Simulation summary

r2SCAN+U gives Cd1 Ni1 O8 Pd3 (space group R$\bar{3}$m) a magnetic moment per atom of 0.00 μB/atom.
PBEsol gives Cs3 Ir1 La1 O6 (space group R$\bar{3}$c) a magnetic moment per atom of 0.00 μB/atom.
r2SCAN predicts that Ga1 Sc3 Si2 Te1 Zr1 (space group Cmcm) has a shear elastic modulus of 48 GPa and a modulus of elasticity in tension of 115 GPa.
r2SCAN gives Cu2 La2 Se1 Te3 (space group P$\bar{1}$) a K$_0$ of 50 GPa.
r2SCAN gives Ba3 K1 O10 Sn2 Ta1 (space group P4/mmm) a shear elastic modulus of 69 GPa and a modulus of elasticity in tension of 175 GPa.
HSE06 gives Ag12 Cd5 Ga1 Gd1 Se12 Sn5 Te12 (space group P1) a theoretical band-gap energy of 0.56 eV.
r2SCAN predicts that the (10-12) surface of Nb5N6 (space group P63/mcm) has a surface energy of 1.98 J m-2.
r2SCAN gives C3 Na1 Nb4 S2 (space group P$\bar{3}$m1) a ρ$_{calc}$ of 6.07 g/cm3, a signed distance to the hull of all other phases (positive above) of 35 meV/atom, a cohesive energy E$_c$ of 6.48 eV/atom and a total DOS at the Fermi energy of 0.32 per eV per atom.
r2SCAN predicts that the (001) surface of Ca2TiO4 (space group Pbam) has a surface energy of 1.05 J m-2.
r2SCAN predicts that LiAgMgZn3Al2O8 (space group P1) has a magnetic moment per atom of 0.00 μB/atom.
r2SCAN gives the (001) surface of Y4Sb3O (space group P4/nmm) a vacuum work function of 3.83 eV.
r2SCAN gives Fe1 Ni1 Si4 (space group P4/mmm) a ρ$_{calc}$ of 4.93 g/cm3, a signed distance to the hull of all other phases (positive above) of 29 meV/atom, a cohesive energy E$_c$ of 4.95 eV/atom and a total DOS at the Fermi energy of 0.34 per eV per atom.
r2SCAN predicts that the (2 1 0) surface plane of Cr2 O6 Pt1 (space group P4$_2$/mnm) has a surface energy of 1.52 J m-2.
r2SCAN gives CaHfSb2 (space group R-3m) a magnetic moment per atom of 0.00 μB/atom.
r2SCAN predicts that Cs1 K1 La2 O12 Th2 Ti2 (space group Pmma) has a ρ$_{calc}$ of 6.35 g/cm3 and a cohesive energy E$_c$ of 6.72 eV/atom.
r2SCAN+U ΔSCF, scaled to measurement gives B1 Ca1 Cl1 N2 Sr1 (space group R3m) an estimated position of the lowest-energy 4f–5d absorption of trivalent cerium of 2.81 eV.
r2SCAN predicts that PdCuSb2 (space group P-3m1) has a magnetic moment per atom of 0.00 μB/atom.
r2SCAN predicts that TiTa2N3 (space group P63/mmc) has an average volume per atom of 10.3 A^3/atom.
r2SCAN+rVV10 gives the (11-22) surface of OsIr2 (space group P3112) a vacuum work function of 5.16 eV.
DD-RSH-CAM with spin-orbit coupling predicts that Li2 Sn2 Te3 (space group P$\bar{3}$m1) has a theoretical band-gap energy of 0.86 eV.
r2SCAN+U predicts that Cu3 Fe4 La1 O12 (space group Im$\bar{3}$) has a theoretical minimum direct band gap of 1.04 eV.
r2SCAN gives Lu4 N16 Na2 O1 Si9 (space group Cm) a K$_0$ of 181 GPa.
r2SCAN predicts that trigonal thallous molybdate has a r2SCAN-calculated ε$_{inf}$ of 4.20.
r2SCAN+rVV10 gives Mo1 O10 Ti1 V2 (space group P2$_1$) a shear elastic modulus of 36 GPa and a modulus of elasticity in tension of 84 GPa.